DFT results

Si3As4 [P-43m] / the learned potential PET-MAD, at its own relaxed structure and not DFT's / equilibrium volume predicted by a machine-learned interatomic potential 21.92 Å^3/atom / MLFF-predicted E_form after MLFF relaxation -0.027 eV/atom / MLIP energy above competing phases (MLIP-relaxed structures) 82 meV/atom
IrBa2O5 [P4/mmm] / the learned potential PET-MAD, at its own relaxed structure and not DFT's / equilibrium volume predicted by a machine-learned interatomic potential 16.73 Å^3/atom / MLFF-predicted E_form after MLFF relaxation -1.964 eV/atom / MLIP energy above competing phases (MLIP-relaxed structures) 63 meV/atom
PtHgBaC3N3 [C2/m] / the learned potential PET-MAD, at its own relaxed structure and not DFT's / equilibrium volume predicted by a machine-learned interatomic potential 24.92 Å^3/atom / MLFF-predicted E_form after MLFF relaxation -0.212 eV/atom / MLIP energy above competing phases (MLIP-relaxed structures) 240 meV/atom
TiNiBaS3 [Cmcm] / the learned potential PET-OMATPES, at its own relaxed structure and not DFT's / equilibrium volume predicted by a machine-learned interatomic potential 19.43 Å^3/atom / MLFF-predicted E_form after MLFF relaxation -1.623 eV/atom / MLIP energy above competing phases (MLIP-relaxed structures) 22 meV/atom